Crystal; Symmetry; Case; Method; Remark; Result
a-Si3N4 with an areal density of 4.3 per nm² for NH2 and 4.3 per nm² for NH; -; "reaction N-H* + Mo(MeCp)(CO)2(NO) → N-Mo(CO)2(NO)* + MeCpH (Mo(MeCp)(CO)2(NO) = dicarbonyl(methylcyclopentadienyl)(nitrosyl)molybdenum) at a full inhibitor layer of acetylacetone (enol) (bound by Hacac + NH2* → C5H7O2* + NH3; 3.4 per nm²), lateral cell area: 1.16 nm²"; HSE06-D3(BJ)//r²SCAN+rVV10; "not checked against measurements; from a constrained structure, not a true saddle; its edge-sharing tetrahedra may be unusually reactive; one patch of a glass that a learned potential made; the slab has a lower form"; "energy of the transition state with respect to the separated reactants 5.19 eV; ΔE‡ (from the adsorbed state) 5.83 eV; shift of the transition-state energy by the inhibitor, inhibited less uninhibited surface, each at its best site 4.71 eV"
amorphous InGaZnO4 quenched at 270 K/ps; -; "O atom (bonded to 2 Ga and 1 Zn; 3.58 Å from the defect) at interstitial H (charge +1; as a hydroxyl; nearest metals Ga at 2.4 Å, Zn at 2.6 Å, Ga at 2.6 Å, In at 2.7 Å and In at 2.7 Å)"; LAK on r²SCAN geometries; "such values missed their lab check; a learned potential made the glass"; NQCC C_Q for ¹⁷O 5.11 MHz
PhSH adsorbed on amorphous SiO2 with 4.1 F per nm²; -; molecular adsorbate, areal density 0.69 nm⁻²; RPBE-D3//r²SCAN+rVV10; "not checked against measurements; one small patch, and a learned potential made the glass; the surface is metastable, as it has a lower form"; adsorption energy (negative if bound) -0.62 eV
reaction Mo(PhMe)2(g) + 7 N2H4(g) → Mo(s) + 14 HCN(g) + 15 H2(g); -; -; optB88-vdW//rev-vdW-DF2; this method missed its lab check, putting depositions too far uphill; "ZPE-uncorrected reaction energy (electronic energies only) 15.12 eV; reaction free energy at 200 °C with each gas at 1 bar -3.38 eV; reaction free energy at 300 °C with each gas at 1 bar -6.37 eV; reaction free energy at 400 °C with each gas at 1 bar -9.39 eV"
the reaction Zr(N(CH3)2)4* → Zr(CH3NCH2)(N(CH3)2)3* + H* on Si-terminated ZrSi2(021) (axes c < a < b); -; -; harmonic transition-state theory on optB88-vdW//rev-vdW-DF2; the same calculation in rev-vdW-DF2 missed its lab check on barriers; "log10(k1/s⁻¹), forward step, T = 200 °C 2.6; log10(k1/s⁻¹), forward step, T = 300 °C 4.3; log10(k1/s⁻¹), forward step, T = 400 °C 5.5; base-10 logarithm of the per-site reverse rate constant in s⁻¹ at 300 °C and unit coverages -2.8; log10 of the reactive uptake coefficient per gas-surface collision at T = 300 °C -0.1"
interstitial H in amorphous In-Ga-Zn oxide (In:Ga:Zn = 2:3:1); -; 174-atom sample no. 6, Fermi level at the conduction band minimum, against ½H2; HISS; "a learned potential made the glass; not checked against measurements; includes a lasting rearrangement of the glass"; formation energy of a hydroxyl with two nearby trapped electrons at the most stable site in charge state -1 -0.94 eV
single Cu atom on suspended single-layer 1H-MoTe2 with one V_Te in the top face; -; -; rev-vdW-DF2 on r²SCAN+rVV10 geometries; "the same calculation in r2SCAN+rVV10 missed its lab check; the highest hop lies on one face, not in the crossing"; "saddle-point energy for permeation relative to the free atom -1.16 eV; relative energy of the pass-through transition state (zero: adatom on pristine sheet) 0.14 eV"
charge-compensated In-doped tetragonal HfO2 (P42/nmc) with In on 6.25% of cation sites and vacancies on 1.56% of O sites; -; zero stress, one Hf30In2O63 special quasirandom structure (SQS); DFT-r2SCAN; "not checked against measurements; the tetragonal cell is distorted, and is tetragonal only on average"; theoretical band gap Eg (counting any defect levels) 4.09 eV
atomic H adsorbed on Ru(10-15) precovered with 1.8 acac per nm²; -; 1.69 nm² cell, acac: acetylacetonate; r²SCAN+rVV10//rev-vdW-DF2; the same calculation in rev-vdW-DF2 missed its lab check on clean surfaces; ΔE_form, H2(g) reference -0.73 eV
Si(100)-(2×1) with H-Si-Si-H surface dimers (one H per dimer atom); -; "reaction Si-H* + Ru(tmm)(CO)3 → Si-Ru(CO)3(tmm·H)* (Ru(tmm)(CO)3 = tricarbonyl(trimethylenemethane)ruthenium) at a full inhibitor layer of butylphosphonic acid (bound by BuPO3H2 + H* → PC4H10O3* + H2; 5.1 per nm²), A = 1.18 nm², P = 10 Pa"; transition-state theory on HSE06-D3(BJ)//r²SCAN+rVV10; "not checked against measurements; a surface atom is drawn up, over an unknown barrier; from a constrained structure, not a true saddle; its electronic state is in doubt; other bonds change too; the final products' energy is unknown; with estimated vibrations"; "log₁₀ of the net reaction rate per surface site (s⁻¹) at 150 °C, side reactions ignored -71.6; log₁₀ of the net reaction rate per surface site (s⁻¹) at 250 °C, side reactions ignored -57.8; log₁₀ of the net reaction rate per surface site (s⁻¹) at 350 °C, side reactions ignored -48.4"
GaAs (gallium monoarsenide); F-43m; uniaxial tension along [111] superimposed on a constant hydrostatic pressure of 4 GPa, other stress components relaxed, stress and strain relative to the hydrostatic state; DFT-PBEsol; -; "true stress at 1% tensile strain 1.45 GPa; true stress at 2.5% tensile strain 3.55 GPa; true stress at 5% tensile strain 6.92 GPa; true stress at 7.5% tensile strain 9.99 GPa; true stress at 10% tensile strain 12.7 GPa; true stress at 12.5% tensile strain 14.9 GPa"
B-substituted wurtzite Al0.75Sc0.25N (8.33% cation-site substitution); -; film orientation (0001), 0% biaxial strain, single quasi-random Al32Sc12B4N48 supercell, mono-domain; DFT-PBEsol; not checked against measurements; "C11 284 GPa; C12 135 GPa; C13 119 GPa; C33 220 GPa; C44 94 GPa"
amorphous phase of In-Ga-Zn-O with 3:1:1 cation stoichiometry; -; "O atom (bonded to 2 In, 1 Ga and 1 Zn; to 1 In, 1 Ga and 1 Zn without the defect; 2.74 Å from the defect) at an O vacancy (charge 0; the missing O was bonded to 2 In, 1 Ga and 1 Zn; nearest metals In at 1.4 Å, Ga at 1.7 Å, Zn at 2.5 Å, In at 2.5 Å and In at 3.7 Å)"; DFT-r2SCAN; "such values missed their lab check; a learned potential made the glass; the sign means little, as η is near 1"; "NQCC C_Q for ¹⁷O 3.92 MHz; EFG asymmetry parameter η 0.90"
an O vacancy near the interface of amorphous HfO2 on amorphous InGaZnO4; -; 6.3 Å into the amorphous InGaZnO4 from interface 1, total charge +1, reaction: H in the O vacancy → the vacancy + H on a nearby anion; r²SCAN + harmonic transition-state theory; "one path at one site in one model; only H's modes are counted; no tunnelling; not checked against measurements"; "kf,H/kf,D at 125 °C 2.0; kf,H/kf,D at 400 °C 1.6; reverse H/D kinetic isotope effect at 125 °C 5.3; reverse H/D kinetic isotope effect at 400 °C 2.7"
Al(CH3)2Cl(a) → Al(CH3)Cl(a) + CH3(a) at the Al-terminated RuAl(100) surface; -; -; optB88-vdW//rev-vdW-DF2; this method puts whole depositions too far uphill; surface reaction energy ΔE, each adsorbate in its own cell 0.36 eV
m-zirconium oxide; -; Ge-on-Zr substitution paired with a C-on-O substitution, O site (4 × Zr, 2.15–2.27 Å), q = -2; DFT-r2SCAN; such values missed their lab check; "O 1s BE shift vs. defect-free bulk in the initial-state approximation (single atom 3.1 Å from the defect centre, higher-valued of 2 environments at this distance) -0.31 eV; defect-induced change in the 1s binding energy of one oxygen atom 3.3 Å from the center of the defect (initial-state model, relative to the perfect crystal) -0.35 eV; initial-state O 1s BE shift vs. the perfect crystal (avg. of 2 atoms, 3.5 Å from defect center) -0.40 eV; defect-induced change in the 1s binding energy of one oxygen atom 3.7 Å from the center of the defect (initial-state model, relative to the perfect crystal) -0.35 eV"
CH3NCH(ads) → CH2NCH(ads) + H(ads) on Si-terminated TaSi2(10-12); -; -; optB88-vdW//rev-vdW-DF2; the same calculation in rev-vdW-DF2 missed its lab check; energy barrier for the surface reaction from the adsorbed initial state 1.31 eV
WS2 (2H polytype, P63/mmc) containing 7.7×10²⁰ N atoms per cm³ on 2.08% of its S lattice sites; -; layered bulk, neutral dopants in a periodic supercell, undoped r2SCAN+rVV10 lattice parameters, without SOC; TASK on r²SCAN+rVV10 geometries; "not checked against measurements; one dopant per cell can't show mixed charge states"; number of free holes contributed by each dopant atom 1
gas-phase reaction Si(CH3)3(NHSi(CH3)3) + cyclo[NHSiH2NHSiH2] → Si(CH3)3(NHSiH2NHSiH2NHSi(CH3)3); -; "second reactant: a molecular model of a silazane ring of two Si; surface modeled: silicon nitride"; ωB97X-D3(BJ); -; "distance in the product between the formerly bonded Si and N atoms 4.01 Å; Mayer bond order between the formerly bonded Si and N atoms in the product 0.02; Si-N distance (shorter new bond in the product) 1.72 Å; Si-N Mayer bond order (shorter new bond in the product) 1.10; Si-N distance (longer new bond in the product) 1.74 Å; Si-N Mayer bond order (longer new bond in the product) 1.04"
SiCl(OH) + O⁻ channel of DEA to gaseous SiOCl(OH); -; -; r²SCAN-D4//ωB97X-D3(BJ); not checked against measurements; thermodynamic threshold energy at 0 K 4.21 eV
As substituting for Si at the (131) twin boundary in C54 TiSi2; -; one solute atom per 0.73 nm², with a the shortest axis and c the longest; RPBE; not checked against measurements; E_seg,min (from a substitutional site in bulk TiSi2, negative if bound) -0.04 eV
monoclinic hafnium dioxide; -; Au-on-Hf substitution, lowest formation energy configuration for each q; HSEsol; not checked against measurements; "charge-state transition level (+/-) referenced to the VBM 1.46 eV; pressure coefficient of the energy separation from the VBM up to the (+1/-1) level 17 meV/GPa; d[EC − ε(+1/-1)]/dP -5 meV/GPa"
hydroxylated α-Al2O3(0001), with 15.3 bridging OH per nm²; -; "C atom (in C4H10AlO; bonded to H, O and 2 C) of the adsorbed product of the step O-H* + AlMe2(OiPr) → O-AlMe(OiPr)* + CH4, coverage 0.73 per nm²"; HSE06 ΔSCF on r²SCAN+rVV10 geometries; "its lab check passed, but had no case like this; the product may have lower forms"; C 1s XPS binding energy referred to the vacuum level of the surface before adsorption and calibrated to a single measured peak 290.48 eV
the reaction Ti(NH3)Br2* → Ti(NH3)Br* + Br* on N/Ti-terminated TiN(100); -; -; harmonic transition-state theory on optB88-vdW//rev-vdW-DF2; the same calculation in rev-vdW-DF2 missed its lab check on barriers; "log10(k1/s⁻¹), forward step, T = 200 °C 3.1; log10(k1/s⁻¹), forward step, T = 300 °C 5.0; log10(k1/s⁻¹), forward step, T = 400 °C 6.4"